{"compound": "MgZnO2", "space_group": "P4/mmm", "method": "PBE+D3", "ΔE_mix vs. Fm-3m MgO and Fm-3m ZnO [meV/atom]": -7.649}